PBEsol on HSE06 geometries predicts that Au substituting for Si in 3C-SiC (3C polytype, charge -1, spin 1, about C3v symmetry, nucleus: C with 4 Si at 1.87 to 1.90 Å, 4.78 Å from the atom with the most spin, mean of 6 alike) (remark: the ground state is unsure) has an A_iso(¹³C) of 9.07 MHz, a b(¹³C) (where A∥ = a + 2b) of 1.86 MHz and a Voronoi atomic spin population ρ of 0.035 electrons.